First-principles data

optB88-vdW//rev-vdW-DF2 run on *Al(CH2CHCH2)Cl2 → *Al(CH2CHCH2)Cl + *Cl on the Al/Co-terminated CoAl(110) facet (remark: this method puts whole depositions too far uphill) finished: reaction energy relative to isolated adsorbed species, without coadsorbate interactions = -0.10 eV
DFT (r2SCAN) run on polar o-phase of ZrO2 (Pca2_1) with Si substituting 6.25% of the cations and 1.56% of the O sites left vacant without charge compensation, cell and ions relaxed to zero stress, single Zr30Si2O63 SQS cell, single-domain state, 1 along the long axis, 3 along P measured from the fluorite phase (remark: not checked against measurements) finished: stiffness matrix element C44 = 78 GPa, stiffness matrix element C55 = 47 GPa, stiffness matrix element C66 = 88 GPa
LAK + Boltzmann transport with a constant mean free path run on Ni3Sn2 in Pnma, r2SCAN structure, axes b < a < c (remark: the same calculation in r2SCAN missed its lab check) finished: apparent carrier concentration from the magnitude of the mean Hall coefficient at 295 K = 5.36 ×10²² cm⁻³, carrier Hall mobility normalised to a mean free path of 1 nm at 295 K = 0.798 cm² V⁻¹ s⁻¹
r2SCAN+rVV10//rev-vdW-DF2 run on CHCHCH adsorbed on Al/Ir-terminated IrAl(110) (remark: the same calculation in rev-vdW-DF2 missed its lab check) finished: E_f (vs. CH4(g), H2(g)) = 3.29 eV